Computed values

## reaction Ru(CH2CHCHCH2)(PhEt)* → Ru(CH2CHCHCH2)* + PhEt* on Ru(0001) precovered with 5.0 O per nm², 1.59 nm² cell, PhEt: ethylbenzene
harmonic transition-state theory on optB88-vdW//rev-vdW-DF2 results
remark: the same calculation in rev-vdW-DF2 missed its lab check on clean surfaces' barriers; a pose with a barely broken bond is lower; an adsorbed state may be short-lived; may be too fast, as any rise to the separated fragments isn't counted
log10 of the forward rate constant in s⁻¹ (200 °C): 11.1
log10 of the forward rate constant in s⁻¹ (300 °C): 11.5
log10 of the forward rate constant in s⁻¹ (400 °C): 11.7